Mg3TeSe2 (No. 36) by r²SCAN+rVV10 -> calculated least direct gap 3.15 eV
Ca4SiO6 (R-3c) by hybrid DFT (HSE06) -> calculated least direct gap 5.98 eV
chalcopyrite silver aluminum sulfide (No. 122) by hybrid DFT (HSE06) -> calculated least direct gap 3.19 eV, calculated band gap with spin-orbit coupling 3.18 eV [measured: band gap = 3.13 eV (chalcopyrite)]
chalcopyrite copper aluminum disulfide by hybrid DFT (HSE06) -> calculated least direct gap 3.16 eV [measured: band gap = 3.49 eV (chalcopyrite)]
cubic spinel zinc indate by hybrid DFT (HSE06) -> calculated least direct gap 2.97 eV
NaLuTi2O6 (Pmn21) by HSEsol -> calculated least direct gap 4.18 eV, density 6.17 g/cm³, energy above competing phases 1 meV/atom
Zn4O(AsO4)2 (No. 14) by r²SCANh -> calculated least direct gap 3.51 eV, calculated band gap with spin-orbit coupling 3.51 eV, density 5.18 g/cm³, energy above competing phases 0 meV/atom
KZnAs (No. 194) by hybrid DFT (HSE06) -> calculated least direct gap 1.24 eV, calculated band gap with spin-orbit coupling 1.14 eV